We ran SevenNet-l3i5 (machine-learned potential) on a Cl substitutional on B (Cl_B) (9-fold site) in orthorhombic Ta₃B₄ (space group Immm) (1 out of 20) and found that its substitution energy is 4.08 eV.

We ran PET-OMat-S (machine-learned potential) on a Mo substitutional on Nb (Mo_Nb) in rhombohedral VTa₂NbC₄ (space group R3̄m) (1 out of 4) and found that its substitution energy is 1.24 eV.

When a Mg substitutional on In (Mg_In) in tetragonal Ca₂Zn₄InGa₃ (space group P4̄m2) (1 out of 4) is calculated with PBEsol (remark: doubtful), the substitution energy is 0.08 eV.

When a Sn substitutional on In (Sn_In) (site 2 of 2) in trigonal In₂GaAl₃As₆ (space group P3m1) (1 out of 8) is calculated with HSE06 (remark: doubtful), the substitution energy is 1.41 eV.

When a Ge substitutional on O (Ge_O) in zircon-type ScVO₄ (1 out of 24) is calculated with r2SCAN, the substitution energy is 7.28 eV.

When a Cu substitutional on Ir (Cu_Ir) (site 1 of 3) in orthorhombic La₂ScIr₄Sb₃ (space group C222) (1 out of 12) is calculated with r2SCAN, the substitution energy is 0.30 eV.

When an In substitutional on Ti (In_Ti) in monoclinic HfTiS₂Se₂ (space group P2/m) (1 out of 4) is calculated with MACE-MPA-0 (machine-learned potential) (remark: doubtful: it includes the strain energy of another functional's geometry), the substitution energy is 3.02 eV.

When a Sn substitutional on Ga (Sn_Ga) in monoclinic LaGa (space group C2/c) (1 out of 14) is calculated with HSE06 (remark: doubtful: it includes the strain energy of another functional's geometry), the substitution energy is -0.58 eV.

We ran PET-OMat-S (machine-learned potential) on an Ag substitutional on Ir (Ag_Ir) in hexagonal Ti₂IrAl₃ (space group P6₃/mmc) (1 out of 6) and found that its substitution energy is 2.15 eV.

We ran r²SCAN+D3(BJ) on a C substitutional on N (C_N) (site 1 of 3) in monoclinic N₅S₅Cl (space group C2/c) (1 out of 20) and found that its substitution energy is 2.20 eV.

When a Hf substitutional on Bi (Hf_Bi) in monoclinic Ba₂BiSbO₆ (1 out of 4) is calculated with PET-OMat-S (machine-learned potential), the substitution energy is -6.27 eV.

When a Ti substitutional on vanadium (Ti_V) in tetragonal spinel MnV₂O₄ (space group I4₁/amd) (1 out of 8) is calculated with HSE06 (remark: not the ground state; doubtful: it includes the strain energy of another functional's geometry), the substitution energy is -1.48 eV.

When a Li substitutional on Cu (Li_Cu) in Cu3Au-type PdCu₃ (1 out of 24) is calculated with PET-OMat-S (machine-learned potential), the substitution energy is -0.50 eV.

We ran r²SCAN+D3(BJ) on a Bi substitutional on Sb (Bi_Sb) in tetradymite-type Sb₂SeTe₂ (space group R3̄m) (1 out of 14) and found that its substitution energy is -0.36 eV.

When a Si substitutional on Ge (Si_Ge) in monoclinic CaGeP₂O₈ (space group C2/c) (1 out of 4) is calculated with PET-OMat-S+D3(BJ) (machine-learned potential), the substitution energy is -2.95 eV.

We ran SevenNet-0 (machine-learned potential) on a Sn substitutional on Zn (Sn_Zn) in hexagonal ZnTe (space group P6₄22) (1 out of 12) and found that its substitution energy is 0.18 eV.

When P substituting for N in Sr3MgN (space group R-3m) (1 in 7) is calculated with HSE06 (remark: doubtful: it includes the strain energy of another functional's geometry), the substitution energy is -1.40 eV.

When B substituting for C in V4SnC2Se (space group P-6m2) (1 in 8) is calculated with vdW-DF-C09 (remark: doubtful: it includes the strain energy of another functional's geometry), the substitution energy is 0.33 eV.

When a Br substitutional on S (Br_S) (site 2 of 3) in hexagonal Y₃CuSiS₇ (space group P6₃) (1 out of 14) is calculated with r²SCAN+rVV10 (remark: doubtful: it includes the strain energy of another functional's geometry), the substitution energy is 1.79 eV.

We ran PBEsol+D3 on an I substitutional on S (I_S) in monoclinic NaLiH₂S₂ (space group C2) (1 out of 8) (remark: doubtful: it includes the strain energy of another functional's geometry) and found that its substitution energy is 1.52 eV.

When a Sn substitutional on Si (Sn_Si) (site 2 of 2) in orthorhombic Ca₂AgSi₃ (space group Fmmm) (1 out of 12) is calculated with PBEsol, the substitution energy is 0.49 eV.

When a Co substitutional on Ni (Co_Ni) in hexagonal Mg₅Ni (space group P6̄2m) (1 out of 6) is calculated with LDA (remark: doubtful: it includes the strain energy of another functional's geometry), the substitution energy is 0.85 eV.

When Y substituting for Sr in BaSr2Ca3 (space group P4/mmm) (1 in 8) is calculated with rev-vdW-DF2 (remark: doubtful: it includes the strain energy of another functional's geometry), the substitution energy is 0.45 eV.

We ran r²SCAN+SOC on Li substituting for Zn in TiCu4ZnAl2 (space group P4/mmm) (1 in 4) and found that its substitution energy is -0.27 eV.